Calculated properties

- Si(100)(2×1) with two F atoms per dimer (one on each Si), etch step (*Si)CF3 + HF(g) → *SiF + CHF3(g) (HF breaking the last C-Si back bond; once the site has reacted with 2 F2; C in place of the reacting Si atom), supercell cross-section 1.18 nm²: transition-state theory on r²SCAN+rVV10 (remark: this method missed its lab check on barriers) log10 of the reaction rate per free site in s⁻¹ from the gas phase at 1 Torr and 25 °C -21.7, log10 of the reaction rate per free site in s⁻¹ from the gas phase at 1 Torr and 250 °C -11.0, log10 of the reaction rate per free site in s⁻¹ from the gas phase at 1 Torr and 600 °C -5.1, log10 of the forward rate constant (s⁻¹) at 25 °C, starting from the adsorbed reactant -18.1, log10 of the forward rate constant (s⁻¹) at 250 °C, starting from the adsorbed reactant -4.9, log10 of the forward rate constant (s⁻¹) at 600 °C, starting from the adsorbed reactant 2.1
- SiO2 (amorphous, OH surface density 4.1/nm²), etch step (*O)SiF3 + HBr(g) → *OH + SiBrF3(g) (HBr breaking the last Si-O back bond; once the site has reacted with 2 HF), Si site, reactant r(Si-F) = 1.56, 1.57, 1.57 Å and r(Si-O) = 1.60 Å, rupture of the 1.60 Å bond, A_cell = 1.45 nm²: transition-state theory on HSE06-D3(BJ)//r²SCAN+rVV10 with a CCSD(T) cluster correction (remark: r2SCAN+rVV10 missed its lab check on barriers; a lower path may exist; one patch of a glass that a learned potential made; one site of one small amorphous model; the surface is metastable, as it has a lower form) log10 of the reaction rate per free site in s⁻¹ from the gas phase at 1 Torr and 25 °C -17.4, log10 of the reaction rate per free site in s⁻¹ from the gas phase at 1 Torr and 250 °C -9.1, log10 of the reaction rate per free site in s⁻¹ from the gas phase at 1 Torr and 600 °C -4.6, log10 of the forward rate constant (s⁻¹) at 25 °C, starting from the adsorbed reactant -13.4, log10 of the forward rate constant (s⁻¹) at 250 °C, starting from the adsorbed reactant -2.6, log10 of the forward rate constant (s⁻¹) at 600 °C, starting from the adsorbed reactant 3.1
- Si(001)-(2×1):Cl, reaction SiH4(g) + Cl* → H* + SiH3Cl(g) (exchange with a surface group; the two bonds swap partners) at a surface Ge atom next to Si, periodic surface cell, 2.36 nm²: transition-state theory on rev-vdW-DF2//r²SCAN+rVV10 (remark: not checked against measurements; other bonds change too) log10 of the reaction rate per free site in s⁻¹ from the gas at 1 Torr and 400 °C -6.2, log10 of the reaction rate per free site in s⁻¹ from the gas at 1 Torr and 600 °C -4.0, log10 of the reaction rate per free site in s⁻¹ from the gas at 1 Torr and 800 °C -2.7, log10 of the reaction rate per free site in s⁻¹ from the gas at 1 Torr and 1000 °C -1.7
- 2×1 reconstruction of the clean Ge(001) surface, reaction C2H2(g) → C2H2* (addition to dangling bonds; one C atom bonds to each site) at neighbouring atoms of two dimers in one row (bare Ge and bare Ge), periodic surface cell, 2.56 nm²: transition-state theory on r²SCAN+rVV10 (remark: this method missed its lab check on barriers) log10 of the reaction rate per free site in s⁻¹ from the gas at 1 Torr and 300 °C -0.4, log10 of the reaction rate per free site in s⁻¹ from the gas at 1 Torr and 400 °C 0.0, log10 of the reaction rate per free site in s⁻¹ from the gas at 1 Torr and 500 °C 0.3, base-10 logarithm of the rate constant (s⁻¹) at 300 °C, with the adsorbed state as the initial state 4.6, base-10 logarithm of the rate constant (s⁻¹) at 400 °C, with the adsorbed state as the initial state 5.5, base-10 logarithm of the rate constant (s⁻¹) at 500 °C, with the adsorbed state as the initial state 6.3
- (0001) face of beta-Si3N4 bearing 6.0 fluorine atoms and 6.0 NH per square nanometer, ligand transfer F* + HCl → Cl* + HF, which hands Cl to a top Si atom (originally bonded to 3 N and 1 F), 1.50 nm^2 surface supercell: transition-state theory on rev-vdW-DF2//r²SCAN+rVV10 (remark: r2SCAN+rVV10 missed its lab check on barriers) log10 of the reaction rate per free site (s⁻¹) from the gas at 1 Torr and 150 °C -19.3, log10 of the reaction rate per free site (s⁻¹) from the gas at 1 Torr and 250 °C -15.1, log10 of the reaction rate per free site (s⁻¹) from the gas at 1 Torr and 350 °C -12.3, base-10 logarithm of the forward rate constant in s⁻¹ at 150 °C, with the adsorbed state as the initial state -12.2, base-10 logarithm of the forward rate constant in s⁻¹ at 250 °C, with the adsorbed state as the initial state -7.7, base-10 logarithm of the forward rate constant in s⁻¹ at 350 °C, with the adsorbed state as the initial state -4.6
- bare tetragonal SrTiO3(001), TiO2-ended, etch step CH3F(g) → CH3 (on 1 O) + F (on 1 Ti) (CH3F breaking its C-F bond), 1.21 nm² cell: transition-state theory on rev-vdW-DF2//r²SCAN+rVV10 (remark: not checked against measurements) log10 of the reaction rate per free site (s⁻¹) from the gas at 1 Torr and 25 °C -16.4, log10 of the reaction rate per free site (s⁻¹) from the gas at 1 Torr and 250 °C -8.6, log10 of the reaction rate per free site (s⁻¹) from the gas at 1 Torr and 600 °C -4.2, base-10 logarithm of the forward rate constant in s⁻¹ at 25 °C, with the adsorbed state as the initial state -14.3, base-10 logarithm of the forward rate constant in s⁻¹ at 250 °C, with the adsorbed state as the initial state -2.9, base-10 logarithm of the forward rate constant in s⁻¹ at 600 °C, with the adsorbed state as the initial state 3.2
- α-AlF3(01-12) at its sixfold-coordinated site, ligand transfer F* + Al(CH3)3 → CH3* + AlF(CH3)2, which hands CH3 to a top Al atom (originally bonded to 6 F), 1.92 nm^2 surface supercell: transition-state theory on HSE06-D3(BJ)//r²SCAN+rVV10 (remark: r2SCAN+rVV10 missed its lab check on barriers; a higher saddle may lie on the way; a lower path may exist; much of the barrier may be the way back from a partly reacted state; the products lie above the transition state; the saddle may be that of another motion) log10 of the reaction rate per free site (s⁻¹) from the gas at 1 Torr and 350 °C -0.2, base-10 logarithm of the forward rate constant in s⁻¹ at 150 °C, with the adsorbed state as the initial state -5.9, base-10 logarithm of the forward rate constant in s⁻¹ at 250 °C, with the adsorbed state as the initial state -2.1, base-10 logarithm of the forward rate constant in s⁻¹ at 350 °C, with the adsorbed state as the initial state 0.5
- hydroxylated monoclinic ZrO2(-111), with 4.5 bridging OH per nm², reaction O-H* + GaMe3 → O-GaMe2* + CH4 (first ligand exchange), 1.33 nm² cell: transition-state theory on ωB97M-V//r²SCAN+rVV10 (remark: r2SCAN+rVV10 missed its lab check on barriers) log10 of the reaction rate per free site in s⁻¹ from the gas at 1 Torr and 300 °C 0.7, log10 of the reaction rate per free site in s⁻¹ from the gas at 1 Torr and 400 °C 0.5, base-10 logarithm of the rate constant (s⁻¹) at 100 °C, with the adsorbed state as the initial state -2.0, base-10 logarithm of the rate constant (s⁻¹) at 200 °C, with the adsorbed state as the initial state 1.1, base-10 logarithm of the rate constant (s⁻¹) at 300 °C, with the adsorbed state as the initial state 3.1, base-10 logarithm of the rate constant (s⁻¹) at 400 °C, with the adsorbed state as the initial state 4.5